Computed values

[DFT (PBE)] monoclinic indium orthotantalate: net magnetic moment = 0.00 μB per atom
[r2SCAN meta-GGA] LaB2C2 (space group P4/mbm): net magnetic moment = 0.00 μB per atom
[r2SCAN meta-GGA] Y₃Pd₂Si₃ (space group Cmcm): net magnetic moment = 0.00 μB per atom
[r2SCAN+U] Ca₂FeGaO₅F (space group Cc) (remark: the magnetic order is undecided): net magnetic moment = 0.00 μB per atom
[r2SCAN meta-GGA] Ba₂Fe₂O₅ (dibarium ferrite) (space group Imma): net magnetic moment = 0.00 μB per atom
[r2SCAN meta-GGA] CaB₂C₂ (space group I4/mcm): net magnetic moment = 0.00 μB per atom
[r2SCAN meta-GGA] CaMgB₄O₈ (space group C2): net magnetic moment = 0.00 μB per atom
[DFT (PBE)] α-SnS (space group Pnma): net magnetic moment = 0.00 μB per atom